Simulation summary

transition-state theory on RPBE//r2SCAN+rVV10 gives the etch step (*Ge)(*Si)GeF2 + HF(g) → (*Si)GeF3 + *GeH (HF breaking the Ge-Ge back bond; once the site has reacted with 1 F2) on Si0.5Ge0.5(100)-2×1 with one F saturating the dangling bond of each dimer atom (Ge centre, initial d(Ge–F) = 1.72, 1.78 Å, d(Ge–Si) = 2.40 Å, d(Ge–Ge) = 2.43 Å, breaking the bond initially 2.43 Å long, 1.22 nm² cell) (remark: r2SCAN+rVV10 missed its lab check on barriers; one random arrangement of the alloy) a log10 of the reaction rate per free site in s⁻¹ from the gas phase at 1 Torr and 25 °C of -26.8, a log10 of the reaction rate per free site in s⁻¹ from the gas phase at 1 Torr and 250 °C of -14.2 and a log10 of the reaction rate per free site in s⁻¹ from the gas phase at 1 Torr and 600 °C of -7.3.

DD-RSH-CAM gives Ir on Ga's site in GaAl7N8 in Cm (an ordered alloy) a nearest-neighbour Ir–N distance, charge state +2 of 1.90 Å, a displacement of Ir from the lattice site in charge state +2 of 0.14 Å, a nearest-neighbour Ir–N distance, charge state +1 of 1.98 Å, a displacement of Ir from the lattice site in charge state +1 of 0.17 Å, a nearest-neighbour Ir–N distance, charge state 0 of 2.04 Å and a displacement of Ir from the lattice site in charge state 0 of 0.10 Å.

r2SCAN meta-GGA predicts that an O atom (bonded to 3 In and 1 Zn at 2.01 to 2.22 Å) in amorphous In-Ga-Zn oxide (In:Ga:Zn = 5:1:6) (defect-free, quenched sample 7) (remark: such values missed their lab check; a learned potential made the glass) has a nuclear quadrupole coupling constant C_Q of ¹⁷O of 1.64 MHz and an EFG tensor asymmetry of 0.43.

LAK on r2SCAN geometries predicts that an O atom (bonded to 1 In and 2 Ga; 3.02 Å from the defect) at an O vacancy holding one H (charge -1; as H on metal; the missing O was bonded to 2 Ga and 1 Zn; nearest metals Ga at 1.4 Å, Ga at 2.1 Å, Zn at 2.6 Å, Ga at 2.9 Å and Ga at 3.1 Å) in amorphous InGaZnO_x (In/Ga/Zn molar ratio 1/2/1) (remark: such values missed their lab check; a learned potential made the glass; it may ionize in a larger cell; metals trap two of the electrons, and in HSE06 such forms are almost never as stable as charge +1) has a nuclear quadrupole coupling constant C_Q of ¹⁷O of 3.51 MHz.

r2SCAN+rVV10 gives the band of the antisymmetric Hf-N stretch of N bonded to two C and Hf (mixed with the rock of CH3 bonded to N; skeletal bend at N bonded to two C and Hf; 2 modes per cell) at the reacting site after the step O-H* + Hf(NMe2)4 → O-Hf(NMe2)3* + HNMe2 on AlN(10-10), with one OH on each top Al and one H on each top N (0.9 nm² cell) (remark: noisy force constants; the product may have lower forms) an ω_harm (intensity-weighted mean) of 527 1/cm and a vibrational wavenumber in the harmonic approximation with hydrogen exchanged for deuterium of 460 1/cm.

r2SCAN+rVV10 gives F-substituted α-Al2O3(1-102) (initially bare, 4.1 O replaced per nm², 2 F per replaced O) (A = 1.22 nm² per surface cell) (remark: a rebuilt layer, which a real surface needn't reach) a mean QTAIM (Bader) atomic charge of added F bonded to 2 Al of -0.90 e and an average F–Al bond length of added F bonded to 2 Al of 1.829 Å.

rev-vdW-DF2//r2SCAN+rVV10 gives the reaction Sn(acnac)* + 3 F* → Sn vacancy + SnF3(acnac)(g) (acnac = 4-iminopent-2-en-2-olate) at a top Sn atom (originally bonded to 5 O and 1 F) on rutile-structured SnO2(110) after surface fluorination to 9.3 F/nm² (A = 1.29 nm² per surface cell) (remark: not checked against measurements; a state may be metastable; sensitive to the slab's thickness) a desorption energy of the volatile etch product of 4.05 eV.

PBEsol on HSE06 geometries gives the (Cd_Ga + O_P) complex in zinc blende gallium(III) phosphide in F-43m, No. 216 (charge -1, spin 1/2, about C3v symmetry, nucleus: Ga with 4 P at 2.36 to 2.38 Å, 4.0 Å from the atom with the most spin, mean of 6 alike) (remark: this charge is never the stable one; probably depends on the cell's size) an atomic spin population (Voronoi partitioning) of 0.016 electrons.